Computed values

We ran r2SCAN molecular dynamics on the recoil ejection of Cl from the surface of initially bare Al(111), then modified (added Cl: 14.5 per nm²) (kick along the outward normal to the Cl atom, which has 1 Cl-Al bond to the surface and is outermost, 0.83 nm² cell at 0 K, one trajectory after a recoil of 4.307 eV, the departing fragment being the kicked atoms with any ligands that hung on them, less any that have broken away) and found that its normal kinetic energy of the departing fragment at 254.03 fs is 0.28 eV and its normal kinetic energy of the departing fragment at 347.09 fs is 0.00 eV. We ran r2SCAN molecular dynamics on the recoil ejection of Hf from the surface of reconstructed bare m-HfO2 (001), with O swapped for 2 F at 2.8 nm⁻² (kick along the outward normal to the Hf atom, which has 4 Hf-O and 2 Hf-F bonds to the surface and lies 1.21 Å below the highest atom, 1.06 nm² cell at 0 K, one trajectory after a recoil of 17.24 eV, the departing fragment being the kicked atoms with any ligands that hung on them, less any that have broken away) and found that its normal kinetic energy of the departing fragment at 145.09 fs is 1.04 eV and its normal kinetic energy of the departing fragment at 188.08 fs is 1.30 eV.